When O at the asymmetric 77° grain boundary (9 -5 -4 -3)/(-3 8 -5 -7) in hcp Ru (lowest arrangement found, 4.35 solute atoms per nm²) is calculated with r2SCAN meta-GGA, the closest O-Ru approach is 1.95 Å, the average Bader charge of the O solute atoms is -0.94 e and the mean Voronoi cell volume of solute O is 10.7 Å³.